Calculated properties

When a (0 1 1)-oriented surface of Co4P3Si (space group Pm) is calculated with RPBE, the DFT-RPBE adsorption energy E_ads of H is -0.44 eV.